Simulation summary

1. 1L-MoS2 after adsorption of 8.6 Cl/nm², 1.40 nm² cell: r2SCAN+rVV10 (remark: a rebuilt layer, which a real surface needn't reach; its electronic state is in doubt) initial mean Bader charge of surface S later bonded to 1 added Cl -0.66 e, Q_Bader (mean, after modification) of surface S bonded to 1 added Cl -0.15 e, average backbond length to Mo before the modification for surface S bound to 1 of the added Cl (intact backbonds only) 2.403 Å, average length of the unbroken S–Mo back bonds after surface modification, for surface S atoms with 1 added Cl attached 2.370 Å